InB2P2As (space group P3m1, no. 156), (11-20)-oriented surface, t_film = 3.5 Å by r2SCAN+SOC => electron affinity χ 4.12 eV
YFBr2, neutral V(Br) center in a sheet, calculated in a cell of 36 atoms by GGA-PBEsol => electron affinity χ 3.68 eV